According to r²SCAN, Hf4Ti3CN6 (R3m, no. 160) has a lattice parameter along the a axis of 3.148 Å and a c of 53.26 Å.

At the MACE-MPA-0 (machine-learned potential) level, the (010) facet of Pd3Sb2 (Ibam, no. 72) (10.9 Å slab) shows a surface energy γ of 0.43 J/m^2.

At the r²SCAN level, B-site Se in Sc3TlB (R-3m, no. 166) (substitution level 1/7) shows an electronic DOS in a window of about ±0.4 eV centered on the Fermi energy of 0.663 states/eV per atom.

According to HSE06, the (110) facet of RbLiO (Pnma, no. 62) (9.2 Å slab) has a calculated band gap of 1.94 eV.

At the rigid-ion Morse (force field) level, Mn2Sn3O8 (C2/m, no. 12) (remark: without LO-TO splitting) shows a maximum zone-center phonon frequency (no LO-TO splitting) of 757 1/cm.

At the r²SCAN level, a neutral Fe vacancy (site 1 of 2) in Fe3Co8Ga5 (R-3m, no. 166) (48-site supercell) shows an electronic DOS in a window of about ±0.4 eV centered on the Fermi energy of 0.621 states/eV per atom, a degree of spin polarisation around EF of -31.18 %, a total magnetic moment per cell of 46.6 Bohr magnetons and a largest local magnetic moment (spin contribution) of 2.986 Bohr magnetons.

At the LDA level, neutral antisite Au on the Sn sublattice (8-fold site) in Ca3Au8Sn3 (P-1, no. 2) (28-site supercell) shows an electronic DOS in a window of about ±0.4 eV centered on the Fermi energy of 0.379 states/eV per atom.

According to rev-vdW-DF2, the (100) facet of ScNbPt2Sn2 (Pmn21, no. 31) (8.8 Å slab) has an electron affinity χ of 4.24 eV.

At the BEEF-vdW level, the (001) facet of Cr2Ta2C3 (C2/m, no. 12) (9.7 Å slab) shows a net magnetization of 0.16 μB/atom.

At the HSE06 level, the (110) facet of Mg5La4Y (P4/mmm, no. 123) (11.0 Å slab) shows a calculated band gap of 0.00 eV.

According to MS-PBEl, the (100) facet of LaNi2BiSb (P4/nmm, no. 129) (4.5 Å slab) has a work function φ of 3.86 eV.

At the r²SCAN level, a neutral Te vacancy (site 1 of 2) in Cd4HgS3Te2 (Cm, no. 8) (30-atom host supercell, chemical potentials taken from the elemental phases) shows a defect formation energy of 2.11 eV.

At the BEEF-vdW level, the (11-20) facet of Ba2ZnAl (R3m, no. 160) (8.9 Å slab) shows an electronic DOS in a window of about ±0.2 eV centered on the Fermi energy of 1.187 states/eV per atom.

According to HSE06, the (010) surface of In3Al2P4As (Imm2) (8.1 Å film) has a calculated direct band gap of 2.078 eV.

At the r2SCAN+D3(BJ) level, neutral antisite S on the Se sublattice in a sheet of Sn3S4Se2 (36-site supercell) (remark: doubtful) shows an ionization potential (IP) of 6.70 eV.

According to r2SCAN-L, HfTi3N (Pmn21, no. 31) has an electronic DOS in a window of about ±0.4 eV centered on the Fermi energy of 0.794 states/eV per atom.